Compound & Symmetry & Case & Theory & Remark & Vertical optical emission energy, conduction band to defect, charge +2 before capture [eV] \\
\hline
monoclinic HfO2 & P21/c & vacancy of Hf next to a vacancy of O, on the O site with 3 Hf neighbours at a mean 2.08 Å, net spin 2 μB at charge +2 and 1 μB at charge +1 & r²SCAN & one charge would lose its carrier to a band; such energies were too low in their lab check & 3.40 \\